First-principles data

Sc5CN4 (space group I4/m) was studied in isotropic Eliashberg theory in r²SCAN, where its superconducting transition temperature from isotropic Eliashberg theory equals 0.0 K.
Sc5ZrC4 (space group C2/m) was studied in r²SCAN, where its shear modulus equals 86 GPa and its Young's modulus E equals 207 GPa.
Within HSE06, Ag2HgGeSe4 (space group I-42m) is found to have a calculated Eg of 0.51 eV.
Within PBEsol with the coupling to phonons, CaPdSi (space group P21/c) is found to have a Sommerfeld coefficient of 4.23 mJ/(mol K²).
Within PBEsol+U+V, K3V3O8 (space group P-3m1) (element: V) is found to have an average linear-response Hubbard U of 6.43 eV, a metal–ligand Hubbard ⟨V⟩ (LR) of 1.58 eV and a d-projected weight at the valence-band maximum (VBM) within PBEsol+U+V of 20 %.
cubic hafnium(IV) nitride (space group I-43d) was studied in r²SCAN+rVV10, where its shear modulus equals 130 GPa and its Young's modulus E equals 329 GPa.
BiSc4Te3 (space group I4/mmm) was studied in r²SCAN, from the optical spectrum, where its plasma frequency ωp of the free electrons equals 4.12 eV.
Within r²SCAN, a (11-1)-oriented surface of Li4CoTeO6 (space group C2) (remark: may be polar) is found to have a specific surface energy of 0.93 J/m².
Within r²SCAN, a (131)-oriented surface of CaCoSi2 (space group Cmcm) (nonmagnetic calculation) is found to have a specific surface energy of 1.23 J/m².
ScNb2C3 (space group P-3m1) was studied in r²SCAN, where its formation energy per atom equals -0.73 eV/atom.
Within r²SCAN, BaCrReO6 (space group P312) is found to have a magnetic moment per atom of 0.00 μB/atom.
β-Na2ThF6 was studied in HSE06, where its calculated minimum direct band gap equals 9.17 eV.
YTiP (space group I4/mmm) was studied in r²SCAN, where its formation energy per atom equals -1.20 eV/atom.
Within r²SCAN, Al5Sb3Te3 (space group Pmm2) is found to have a formation energy per atom of -0.39 eV/atom.
PbPr2S4 (space group I-42d) was studied in r²SCAN+rVV10, where its average volume per atom equals 23.6 Å³/atom.
Within r²SCAN+rVV10, a (110)-oriented surface of BiNiTe (space group Pmn21) (nonmagnetic calculation) is found to have a specific surface energy of 0.64 J/m².
Within GGA-PBEsol, ScTiAs (space group P4/nmm) is found to have a shear modulus of 66 GPa and a Young's modulus E of 166 GPa.
The (110) surface of Y3In5O12 (space group Ia-3d) was studied in r²SCAN, where its specific surface energy equals 1.65 J/m².
Within Meep, on r²SCAN+rVV10, MgRhBi (space group Pnma) is found to have an image contrast of the mask's dense lines of 93.7 % and a mask's best-focus shift between two pitches of 7.9 nm.
A (001)-oriented surface of BaAlGeF (space group P4/nmm) was studied in r²SCAN, where its specific surface energy equals 0.83 J/m².
NaGaTe2 (space group I4/mcm) was studied in HSE06 with spin-orbit coupling where it matters, averaged at 300 K, over all directions, where its HSE06 mean hole effective mass mh* equals 0.54 m0.
Within r²SCAN, ZnSc6S4 (space group Cmcm) is found to have a London magnetic penetration depth of the defect-free crystal (r2SCAN plus any SOC correction) of 92 nm, a clean-limit coherence length (r2SCAN, with any SOC correction) of 652 nm, a λ × mean-squared phonon energy from r2SCAN (SOC correction included, if any) of 221 meV² and a logarithmically averaged phonon energy ħω_log of 19.3 meV.
Within Meep, on r²SCAN, BaTi2As2O (space group P4/mmm) is found to have a wire-grid extinction ratio (ER) at λ = 365 nm of 26.0 dB and a transmission of the wire grid at 365 nm of 66 %.
Within HSE06, Ti3GeO8 (space group C222) is found to have a calculated minimum direct band gap of 3.97 eV.
Within Boltzmann equation in r²SCAN, Ga4TiO8 (space group C2/m) is found to have an off-diagonal share of the lattice thermal conductivity at 300 K from r2SCAN Boltzmann transport of 5.05 %, a ratio of κL in the most conductive direction to that in the least conductive at 300 K (Boltzmann transport, r²SCAN) of 3.27, a smallest eigenvalue of the κL tensor at 300 K (r2SCAN-BTE) of 5.25 W/m·K, a mean relative phonon linewidth at 300 K (BTE, r2SCAN) of 2.30 % and a r2SCAN direction-averaged lattice thermal conductivity κL at 300 K of 10.08 W/m·K.
Within r²SCAN+rVV10, a (103)-oriented surface of Na3Cd4 (space group Immm) (remark: perhaps lowered by a distortion) is found to have a specific surface energy of 0.48 J/m².
Within HSE06, Cs3BP2 (space group C2/c) is found to have a calculated minimum direct band gap of 2.51 eV.
Within r²SCAN, a (11-21)-oriented surface of Ta2CuGa3 (space group P63/mmc) is found to have a specific surface energy of 1.85 J/m².
Within r²SCAN, Cd4In2O7 (space group P63/mmc) is found to have a calculated Eg of 0.41 eV.
Within r²SCAN, Pb3CdNb2O9 (space group Cm) is found to have a magnetic moment per atom of 0.00 μB/atom.
Within HSE06, Sm3GaO6 (space group Cmc21) (remark: 4f moments left out) is found to have a magnetic moment per atom of 0.00 μB/atom.
GeSiO4 (space group I-4) was studied in r²SCAN, where its mass density equals 2.98 g/cm³, its decomposition energy (negative if stable) equals 50 meV/atom and its cohesive energy (E_coh) equals 5.69 eV/atom.